{"compound": "LiPd2Au9", "space_group": "P-3m1", "method": "HSE06", "theoretical bandgap [eV]": 0.00}
{"compound": "orthorhombic HgSnBiAs", "space_group": "I2₁2₁2₁, #24", "method": "r2SCAN+SOC", "theoretical bandgap [eV]": 0.00}
{"compound": "Li2GeSe2Te", "space_group": "Imm2", "system": "-1.5% biaxial strain in the (001) plane", "method": "HSE06", "theoretical bandgap [eV]": 1.90}
{"compound": "monoclinic aluminum orthoniobate", "space_group": "C2/m, #12", "method": "HSE06", "theoretical bandgap [eV]": 5.12}
{"compound": "hexagonal NbCu₂", "space_group": "P6/mmm, #191", "method": "WC", "theoretical bandgap [eV]": 0.00}
{"compound": "In3Al2AsSb4", "space_group": "R3m", "system": "-1% biaxial strain in the (10-10) plane", "method": "HSE06", "theoretical bandgap [eV]": 0.30}
{"compound": "SnGeBi2Te5", "space_group": "R3m", "system": "+2.4% uniaxial strain along [1-100], other dimensions held", "method": "HSE06", "theoretical bandgap [eV]": 0.29}
{"compound": "MgTe2", "space_group": "I4/mcm", "method": "HSE06", "theoretical bandgap [eV]": 0.00}